P2 S6 Sn1 (R3); r2SCAN+rVV10; K$_0$ 25 GPa
Ho3 Tl4 (R-3); r2SCAN meta-GGA; K$_0$ 62 GPa
BiVO$_4$ (BVO) (Pbcn); r2SCAN+rVV10; K$_0$ 100 GPa [measured: BiVO4 (C2/c): bulk modulus 150 GPa]
VMnCo4Si2 (R-3m); r2SCAN meta-GGA; K$_0$ 232 GPa